{"formula": "D022 titanium trialuminide", "case": "Hg_Al defect (site 1 of 2), 1 in 27", "xc": "hybrid DFT (HSE06)", "remark": "doubtful: it includes the strain energy of another functional's geometry", "substitution energy E_sub [eV]": 1.40}
{"formula": "MgSc2Si2", "sg": "P4/mbm, tetragonal", "case": "Nb_Sc defect, 1 in 12", "xc": "HISS", "DOS near EF (about ±0.4 eV) [states/eV per atom]": 0.245}
{"formula": "Pd3Sb2", "sg": "Ibam, orthorhombic", "case": "(010) surface plane, 10.9 Å film", "xc": "DFT (r2SCAN)", "work function [eV]": 4.58}
{"formula": "CoNi7", "sg": "Fm-3m, cubic", "xc": "RPA@PBEsol", "remark": "doubtful: it includes the strain energy of another functional's geometry", "alloy formation energy referenced to the Fm-3m phases of nickel and cobalt [meV atom⁻¹]": 6.114}